We ran TASK on a silicon vacancy near the interface of HfO2/SiO2 on the (110) surface of Si (at a depth of 2.8 Å in the Si from interface 1, between its upper (110) surface and SiO2, site bound to 4 Si) (remark: one site in one model; shallow levels aren't counted) and found that its stable charge across the gap of Si is 0.00 e.
We ran r2SCAN on a Si dangling bond (backed by three Si, a centre of the Pb family) with N in place of the Si near the interface of SiO2 on (110)-oriented Si (at a depth of 0.8 Å in the Si from interface 2) (remark: one site in one model; shallow levels aren't counted) and found that its stable charge across the gap of Si is 0.00 e.